{"compound": "K3TaSeTe3", "space_group": "#8", "system": "Cm configuration, 44% heteroatomic pairs", "method": "hybrid DFT (HSE06)", "ΔE vs. R3m order [meV atom⁻¹]": 4.963}
{"compound": "In6WO12", "space_group": "#148", "system": "+3.6% axial strain along [0001] at fixed cross-section", "method": "DFT (r2SCAN)", "average electron effective mass [m0]": 0.25}
{"compound": "LiMnSb", "space_group": "#129", "method": "hybrid DFT (HSE06)", "remark": "not the ground state", "electronic density of states near the Fermi level (within about 0.2 eV) [states/eV per atom]": 0.124, "DOS spin polarization near EF [%]": -15.46, "largest single-site spin moment (m_max) [Bohr magnetons]": 4.506}
{"compound": "HgN4H8Cl2", "space_group": "#12", "method": "DFT-PBEsol", "mh* (harmonic average over directions) [m0]": 1.751, "median optical transition energy [eV]": 8.812}